When a surface Co atom (bonded to 9 Co, and to 3 C of the adsorbate; level with the adsorbate-free surface's top heavy atom) beside intact adsorbed Mo(C6H6)2 on bare (0001)-oriented cobalt surface (at a coverage of 1.19/nm²) is calculated with r²SCAN ΔSCF on r²SCAN+rVV10 geometries (remark: its lab check passed, but had no case like this; partly dissociated, with a bond stretched by over 18%; about the mean of a spin-split line), the binding energy offset of the cobalt 2p3/2 photoemission peak from the substrate's own peak is 0.04 eV, the Co 2p3/2 BE shift from the substrate line (initial-state part only) is -0.01 eV and the final-state relaxation term in BE(Co 2p3/2) − BE(substrate Co 2p3/2) is 0.05 eV.